Simulation summary

| Compound | Space group | System | Method | Remark | Mean electron mass [m_e] | experiment |
|---|---|---|---|---|---|---|
| PZT 50/50 | Pmm2, no. 25 | - | PBE | doubtful | 1.18 | - |
| In3GaSe4 | P3m1, no. 156 | - | LDA | doubtful: the gap is so narrow that the bands may be inverted | 0.06 | - |
| HfZrGe2O8 | I-4, no. 82 | - | PBE | - | 0.87 | - |
| α-SnCN2H5I3 | Amm2, no. 38 | uniaxial strain ε = +3% along [010] | PBEsol+D3(BJ) | - | 0.19 | - |
| Ga3Al2Sb5 | R3m, no. 160 | - | PBEsol | - | 0.03 | - |
| scandium niobate | Cmmm, no. 65 | - | r2SCAN | - | 0.87 | - |
| tetragonal strontium tungstate | - | - | mBJ | doubtful | 4.41 | - |
| potassium tantalate | Pnma, no. 62 | - | r2SCAN | - | 0.92 | KTaO3 (perovskite, Pm-3m): electron mass = 0.69 m_e |
| Ba2InTaO6 | P4/mmm | -1% biaxial strain in the (110) plane | PBE | doubtful | 0.45 | - |
| Sn3Si3N8 | Pm, no. 6 | +2.4% equibiaxial strain in (010) | LDA | - | 0.30 | - |
| Hf2ZrS6 | - | 2D form | GLLB-SC | doubtful | 0.48 | - |
| HfNiGe | F-43m, no. 216 | - | PBEsol | - | 0.61 | - |
| La3GeI5 | P-1 | - | PBEsol | - | 0.72 | - |
| CuAsC2O6 | R-3, no. 148 | - | PBE+U+D3 | - | 1.62 | - |
| GeSi2N4 | P21/m, no. 11 | biaxially strained by +3% in the (001) plane, cell otherwise fixed | PBEsol | - | 0.39 | - |
| CdZn3O4 | Amm2 | +1% biaxial strain in the (001) plane, other dimensions held | vdW-DF2 | - | 0.08 | - |
| Ca2ScNbO6 | P4/mmm, no. 123 | - | PBEsol | doubtful | 0.41 | - |
| Y2ScBiO6 | R3, no. 146 | - | PBEsol | - | 3.92 | - |
| Ga2Al3Sb5 | Imm2, no. 44 | -2.25% equibiaxial strain in (100) | LDA | - | 0.15 | - |
| Cs2Al2SO3 | R-3m, no. 166 | +0.75% equibiaxial strain in (0001) | PBE | - | 0.34 | - |
| Janus SnSSe | P3m1 | -1% biaxial strain in the (0001) plane | PBE+D3(BJ) | - | 0.31 | - |
| As4Se3S3 | - | 2D form, +2% uniaxial strain along the shortest lattice vector | GLLB-SC | - | 0.99 | - |
| cotunnite-type SnCl2 | Pnma | - | GLLB-SC | doubtful | 0.89 | - |
| CsLuS2O8 | C2/m, no. 12 | biaxially strained by +1.5% in the (100) plane, cell otherwise fixed | r2SCAN | - | 0.54 | - |